Compound & Symmetry & Case & Functional & Result \\
\hline
ordered HfTa₀.₅Nb₁.₅N₃ & P3m1 & zirconium substituting for hafnium (site 1 of 2), 1-in-8 replacement & BEEF-vdW & density of states within about 0.4 eV of the Fermi energy 0.276 states/eV per atom \\
Zr₄N₃ & P1̄ & hafnium substituting for zirconium (5-fold site), 1-in-16 replacement & PET-OMAD-S (machine-learned potential) & substitutional energy 0.09 eV \\